Simulation summary

With PBEsol at r²SCAN's lattice, we obtain for the Hᵢ-Be_In associate in zinc blende InP (F-43m) (trigonal C_3v center, charge q = 0) (remark: further local modes may be missing) a d(H–P) at the defect (64-atom host supercell, 1 k-point) of 1.441 angstrom and a d(Be–H) at the defect (64-atom host supercell, 1 k-point) of 2.034 angstrom.
With DFT (r2SCAN), we obtain for P on Si's site next to interstitial H in Si2N2O (Cmc21) (charge 0, C1 symmetry) a H-P bond distance at the defect site of 1.417 angstrom and a net integrated spin magnetization of 0 Bohr magnetons.
Calculations on the Hᵢ-P_S associate in 2H-MoS₂ (C_3v-symmetric center with charge 0, 2H host at measured lattice parameters) with DFT (PBEsol) yield a H-P bond distance at the defect site of 1.426 angstrom.